Computed values

La3PTe2 (I4/mmm), (110) surface, 12.7 Å film
functional: PBE+D3
remark: doubtful: it includes the strain energy of another functional's geometry
surface energy σ: 0.62 J m⁻²

rhombohedral bismuth antimonide (No. 160), (11-20) facet, 11.0 Å film
functional: TPSS
remark: doubtful: it includes the strain energy of another functional's geometry
surface energy σ: 0.37 J m⁻²

rhombohedral silver bismuth sulfide (No. 166), (11-20) facet, 8.0 Å film
functional: PET-OMat-S (machine-learned potential)
surface energy σ: 0.26 J m⁻²

trigonal SrInAl2Sb (strontium indium aluminum antimonide) (No. 156), (11-20) facet, 9.0 Å film
functional: MACE-MPA-0 (machine-learned potential)
surface energy σ: 0.40 J m⁻²

orthorhombic CuSn4 intermetallic (No. 68), (110) facet, 8.3 Å film
functional: DFT-r2SCAN
remark: doubtful: it includes the strain energy of another functional's geometry
surface energy σ: 0.40 J m⁻²

ZrTiSi2 (Pmc21), (010) surface, 15.5 Å film
functional: DFT-PBE
surface energy σ: 2.28 J m⁻²

FeB-type YNi (Pnma), (010) surface, 4.1 Å film
functional: PET-OMAD-S (machine-learned potential)
surface energy σ: 1.27 J m⁻²

tetragonal Ge1 Ir1 Ru1 Si1 (No. 99), (110) facet, 6.2 Å film
functional: AM05
remark: doubtful: it includes the strain energy of another functional's geometry
surface energy σ: 1.54 J m⁻²

tetragonal CaPd2As2 (calcium palladium arsenide) (No. 139), (100) facet, 8.6 Å film
functional: PET-MAD-S 1.6 (machine-learned potential)
surface energy σ: 0.81 J m⁻²

monoclinic PdPt2Co3O6 (palladium platinum cobalt oxide) (No. 12), (010) facet, 8.4 Å film
functional: DFT-PBEsol
surface energy σ: 1.76 J m⁻²

orthorhombic C1 N1 Nb2 (No. 44), (100) facet, 4.5 Å film
functional: MACE-MPA-0 (machine-learned potential)
surface energy σ: 2.29 J m⁻²

rhombohedral Pb1 Se1 Sn1 Te1 (No. 160), (11-20) facet, 6.6 Å film
functional: DFT (LDA)
surface energy σ: 0.51 J m⁻²

trigonal CdHgTe2 (cadmium mercury telluride) (No. 156), (11-20) facet, 6.9 Å film
functional: PET-MAD-S 1.6 (machine-learned potential)
surface energy σ: 0.22 J m⁻²

FeNi2 (I4/mmm), (110) surface, 8.9 Å film
functional: DFT-PBE
surface energy σ: 2.25 J m⁻²

GeO2 (Pa-3), (001) surface, 4.8 Å film
functional: DFT-r2SCAN
remark: doubtful: it includes the strain energy of another functional's geometry
surface energy σ: 1.38 J m⁻²

C16 Zr2Ni (No. 140), (101) facet, 4.1 Å film
functional: DFT-r2SCAN
remark: doubtful: it includes the strain energy of another functional's geometry
surface energy σ: 1.81 J m⁻²

CoNiSi4 (C2/m), (100) surface, 18.5 Å film
functional: DFT-PBEsol
surface energy σ: 1.50 J m⁻²

Mn2ZnAl (P4/mmm), (110) surface, 5.7 Å film
functional: DFT (LDA)
remark: doubtful: it includes the strain energy of another functional's geometry
surface energy σ: 2.17 J m⁻²

rhombohedral NiRu intermetallic (No. 166), (11-20) facet, 7.9 Å film
functional: MACE-MPA-0 (machine-learned potential)
surface energy σ: 2.50 J m⁻²

Hf2S (P63/mmc), (10-10) surface, 5.9 Å film
functional: PET-OMat-S (machine-learned potential)
surface energy σ: 1.86 J m⁻²

tetragonal V2MnFe intermetallic (No. 123), (110) facet, 6.0 Å film
functional: PET-OMat-S (machine-learned potential)
surface energy σ: 2.72 J m⁻²

NaLiSe (F-43m), (110) surface, 18.4 Å film
functional: DFT-PBE
remark: doubtful: the cells may differ in a second way, such as a distortion that only some of them made, so their differences needn't come from the stated change
surface energy σ: 0.26 J m⁻²

orthorhombic ReP3 (rhenium phosphide) (No. 62), (001) facet, 12.9 Å film
functional: PET-OMAD-S (machine-learned potential)
surface energy σ: 2.12 J m⁻²

tetragonal B1 O4 Ta1 (No. 141), (110) facet, 4.4 Å film
functional: DFT-PBE
remark: doubtful: it includes the strain energy of another functional's geometry
surface energy σ: 1.39 J m⁻²